gaseous CHF2CF2⁺, singlet, cation of: 1,1,2,2-tetrafluoroethyl radical / ωB97X-D3(BJ) / zero-point energy: 0.932 eV / lowest harmonic wavenumber: 30 cm-1 / highest harmonic wavenumber: 3048 cm-1
H-terminated Si(100)-(2×1) (one H per dimer atom), etch step (*Si)2(*SiH)SiF + HF(g) + H2O(g) → (*Si)(*SiH)SiF2 + *SiH + H2O(g) (HF breaking the Si-Si back bond, with H2O as the proton's relay; biaxially strained by -2%), in-plane cell area of 1.14 nm² / r2SCAN+rVV10 / length of the new Si-F bond in the product: 1.60 Å / length of the new Si-H bond in the product: 1.49 Å
α-cristobalite SiO2(101) with 2.4 OSiMe3 and 2.4 OH per nm², surface C atom (bonded to 3 H, and to N of the adsorbate; 1.6 Å below the adsorbate-free surface's top heavy atom) beside reacted NF3 (split into CH3F2N (with CH3 from the slab, with no bond to the surface) and F (on Si)), coverage 0.61 per nm² / PBEsol ΔSCF on r2SCAN+rVV10 geometries (remark: its lab check passed, but had no case like this; one of several forms of this termination; other products may be lower) / core-level C 1s binding energy (from the vacuum level of the adsorbate-free surface, calibrated to one measured line): 290.55 eV
amorphous InGaZnO4 of low density (5.53 g/cm³), Zn atom (bonded to 3 O; 3.79 Å from the defect) at interstitial H (charge -1; as H on metal; nearest metals Ga at 1.6 Å, Zn at 1.7 Å, Ga at 3.1 Å, Ga at 3.1 Å and Ga at 3.1 Å) / r2SCAN meta-GGA (remark: not checked against measurements; a learned potential made the glass; usually not the lowest form at this charge; without the cell's charged background, about 0.2 eV higher per unit of positive charge; with the core hole its sign may differ) / initial-state Zn 1s binding-energy shift (relative to its element's mean in the defect-free film): 0.91 eV / initial-state Zn 1s binding-energy shift (relative to the same atom without the defect): -0.20 eV
amorphous Ga2O3, Ga atom (bonded to 4 O at 1.83 to 1.87 Å) (the 3rd highest in coupling of 3 such), defect-free, quenched sample 1 / HSE06 on r2SCAN geometries (remark: such values missed their lab check; a learned potential made the glass) / quadrupole coupling C_Q of ⁷¹Ga: -14.4 MHz
substrate-free HfO2 film 4 cation layers thick, cut parallel to the (110) plane of the tetragonal P42/nmc crystal, hkl in the 3.6 × 3.6 × 5.2 Å cell setting, O → 2 F substitution at a coverage of 2 per 26 Å² on each surface / r2SCAN+rVV10 (remark: not checked against measurements; the film left that phase as it relaxed, and what it became depends on the search; the k-mesh can miss a band edge) / ionisation energy (mean of both faces): 7.71 eV / electron affinity (mean of both faces): 2.94 eV / computed band gap (counting any surface states): 4.77 eV
β-N4Si3, (C_N–Mg_Si) defect complex, charge -1, on the N site with 3 Si at 1.73 Å, atom: Mg with 3 N at 1.93 to 1.94 Å and 1 C at 2.10 Å, part of the defect / PBEsol ΔSCF on r2SCAN geometries (remark: such values missed their lab check, which had only other elements; the frozen core may make Mg's shifts 10 to 20% too large) / core-level Mg 2p binding-energy shift (relative to Mg on Si's site at charge -2): 0.43 eV
clean α-Al2O3(0001) slab, C atom (in C2H5Zn; bonded to 2 H, C and Zn) of reacted ZnEt2 (split into C2H5Zn (on O) and C2H5 (on Al)), θ = 0.73 nm⁻² / r2SCAN ΔSCF on r2SCAN+rVV10 geometries (remark: its lab check passed, but had no case like this; other products may be lower) / core-level C 1s binding energy (from the vacuum level of the adsorbate-free surface, calibrated to one measured line): 288.81 eV